First-principles data

At the r²SCAN level, the gallium germanide GaGe in #119 shows a ΔHf of 0.2 eV per atom.
At the PBE level, the potassium yttrium titanium oxide KYTi2O6 in #38 (remark: doubtful: it includes the strain energy of another functional's geometry) shows a ΔHf of -3.0 eV per atom.
At the r²SCAN level, TaSiC2 in #156 (P3m1-type order, 38% pairs of dissimilar atoms) (remark: doubtful: it includes the strain energy of another functional's geometry) shows a ΔHf of 0.0 eV per atom.
At the PET-MAD-S 1.6 (machine-learned potential) level, the tantalum zirconium nitride TaZrN2 in #187 shows a ΔHf of -1.6 eV per atom.
At the optB88-vdW level, bulk Janus 3R-MoSSe (remark: doubtful: it includes the strain energy of another functional's geometry) shows a ΔHf of -0.8 eV per atom.
At the LDA level, intermetallic Rb3Sr in #221 shows a ΔHf of 0.1 eV per atom.
According to PBEsol, Hg2Zn2As2BrCl in #156 has a ΔHf of -0.3 eV per atom.
According to PBE, intermetallic AuCuSn2 in #58 (remark: doubtful: it includes the strain energy of another functional's geometry) has a ΔHf of -0.1 eV per atom.
According to MACE-MPA-0 (machine-learned potential), intermetallic NaSrGa6 in #123 has a ΔHf of -0.1 eV per atom.
At the r²SCAN level, the niobium tungsten hafnium oxide Nb2WHfO8 in #12 shows a ΔHf of -2.7 eV per atom.
According to PBEsol, the sodium mercury hydride NaHgH3 in #221 has a ΔHf of 0.1 eV per atom.
At the PBE+D3(BJ) level, WSnS3Te in #156 shows a ΔHf of -0.3 eV per atom.
At the PBE level, the thulium iron germanide Tm3Fe2Ge3 in #63 shows a ΔHf of -0.6 eV per atom.
According to PBE, intermetallic Mg3Sn in #221 has a ΔHf of -0.1 eV per atom.
At the r2SCAN+SOC level, Ga2AlInAsBi3 in Cm (remark: doubtful: it includes the strain energy of another functional's geometry) shows a ΔHf of -0.1 eV per atom.
At the PET-OMat-S (machine-learned potential) level, Pd4GeSi in #187 shows a ΔHf of -0.5 eV per atom.
According to LDA, LaSbN2I2 in #25 (remark: doubtful: it includes the strain energy of another functional's geometry) has a ΔHf of -0.6 eV per atom.
At the PBE+D3(BJ) level, intermetallic AgInSn in #107 shows a ΔHf of 0.0 eV per atom.
According to MACE-MPA-0 (machine-learned potential), the barium strontium ruthenium oxide BaSrRu2O6 in #51 (Pmma-type order, 67% pairs of dissimilar atoms) has a ΔHf of -1.9 eV per atom.
At the SevenNet-l3i5 (machine-learned potential) level, NbWCN in Pmm2 shows a ΔHf of -0.5 eV per atom.
At the PBEsol level, the platinum nickel silicide Pt3NiSi4 in #6 shows a ΔHf of -0.7 eV per atom.
According to WC, Si2GeSn in #160 has a ΔHf of 0.1 eV per atom.
At the PBE+D3(BJ) level, the hafnium platinum selenide HfPt2Se6 in #164 shows a ΔHf of -0.7 eV per atom.
According to PBE, Ga2Al2PN3 in #38 (Amm2-ordered) has a ΔHf of -0.6 eV per atom.